Calculated properties

When ScFeRhIr (F-43m) is calculated with DFT (r2SCAN), the calculated band gap is 0.0 eV. When Sr2Rh3IrGe4 (P-4m2) is calculated with hybrid DFT (HSE06), the calculated band gap is 0.0 eV. We ran hybrid DFT (HSE06) on KDy(SeO4)2 (P-3) (remark: 4f levels left out) and found that its calculated band gap is 6.0 eV. When Cs2CaYbP2 (P-4m2) is calculated with r²SCAN+rVV10, the calculated band gap is 0.0 eV. We ran DFT (r2SCAN) on Hf2V3Mo (R-3m) and found that its calculated band gap is 0.0 eV. When C7H13BCl3NTi (P2_1) is calculated with hybrid DFT (HSE06), the calculated band gap is 3.0 eV. When HoErAg2Se4 (Cmm2) is calculated with DFT (r2SCAN) (remark: 4f levels left out), the calculated band gap is 1.4 eV. We ran r²SCAN+rVV10 on SbP5O15 (P21/m) and found that its calculated band gap is 1.6 eV. When RbNpPo2 (R-3m) is calculated with hybrid DFT (HSE06), the calculated band gap is 1.6 eV. When Ac3Ni2MnO9 (P-3m1) is calculated with hybrid DFT (HSE06), the calculated band gap is 0.0 eV. When Ba3PuSb2O9 (P-3m1) is calculated with hybrid DFT (HSE06), the calculated band gap is 0.0 eV. When Zr3NiAl2N (Fd-3m) is calculated with DFT (r2SCAN), the calculated band gap is 0.0 eV. When FeNb3Se6 (P6_322) is calculated with hybrid DFT (HSE06), the calculated band gap is 0.0 eV. When FeInCr2O8 (C2/m) is calculated with hybrid DFT (HSE06), the calculated band gap is 1.1 eV. We ran hybrid DFT (HSE06) on C14H20Cl2N2Na2O7S2 (C2) and found that its calculated band gap is 4.7 eV. We ran hybrid DFT (HSE06) on Ba2Ca2BiPO (I4mm) and found that its calculated band gap is 0.9 eV. When Ca2PbZrO6 (R3) is calculated with hybrid DFT (HSE06), the calculated band gap is 4.0 eV. When La4N2S3 (Pnnm) is calculated with GW (G₀W₀@r²SCAN), the calculated band gap is 2.0 eV. We ran r²SCAN+U on TiNb2O6 (C2) and found that its calculated band gap is 0.0 eV. We ran hybrid DFT (HSE06) on PbHfGe2O7 (C2) and found that its calculated band gap is 4.8 eV. When In2CrF6 (P-1) is calculated with r²SCAN+U, the calculated band gap is 1.2 eV. When Ca3V2Cu2P4 (P-3m1) is calculated with hybrid DFT (HSE06), the calculated band gap is 0.0 eV. When PaSbH2 (R-3m) is calculated with hybrid DFT (HSE06), the calculated band gap is 0.6 eV. When Na2UHf2Se6 (C2/m) is calculated with r²SCAN+rVV10, the calculated band gap is 0.0 eV. We ran hybrid DFT (HSE06) on NaHg2InBr4 (P1) and found that its calculated band gap is 2.8 eV. When K3In2RhO6 (C2/m) is calculated with DFT (r2SCAN), the calculated band gap is 2.1 eV. When SrYIn2 (P4/mmm) is calculated with DFT (r2SCAN), the calculated band gap is 0.0 eV. When copper monofluorophosphate (P-1) is calculated with hybrid DFT (HSE06), the calculated band gap is 3.9 eV. When Cu(HSeO3)2·2H2O (P2_1/c) is calculated with hybrid DFT (HSE06), the calculated band gap is 4.0 eV. We ran hybrid DFT (HSE06) on Sr4GeSi3 (Pmm2) and found that its calculated band gap is 0.0 eV. We ran hybrid DFT (HSE06) on LiPbAcS3 (P2_1/m) and found that its calculated band gap is 2.7 eV. We ran hybrid DFT (HSE06) on LaCeTh2N4 (P2/m) and found that its calculated band gap is 0.0 eV.